Calculated properties

r2SCAN meta-GGA gives TaNb12Al3 (Pmmm, orthorhombic) a unscreened plasma energy of free electrons of 3.00 eV, a least unscreened plasma energy over polarisations of 2.92 eV, a lowest plasmon of 19.99 eV, a plasmonic quality −ε1/ε2 at 633 nm of 0.21, a sunlight absorbed by an opaque piece of 34 % and a daylight through a 10 nm film of 17 %.